Calculated properties

C-type scandia, S_O by r2SCAN -> nearest-neighbor S-O distance (charge state +6) 1.50 Å, distance of the S atom from the lattice site, charge +6 1.77 Å, nearest-neighbor S-O distance (charge state +4) 1.61 Å, distance of the S atom from the lattice site, charge +4 1.82 Å, nearest-neighbor S-O distance (charge state +2) 1.69 Å, distance of the S atom from the lattice site, charge +2 0.78 Å
monoclinic hafnia, S_O, at the 4e position, surrounded by 3 hafnium and 1 oxygen atoms averaging 2.19 Å away by HSE06 -> nearest-neighbor S-O distance (charge state +6) 1.51 Å, distance of the S atom from the lattice site, charge +6 1.34 Å, nearest-neighbor S-O distance (charge state +4) 1.62 Å, distance of the S atom from the lattice site, charge +4 1.94 Å, nearest-neighbor S-O distance (charge state +2) 1.71 Å, distance of the S atom from the lattice site, charge +2 1.36 Å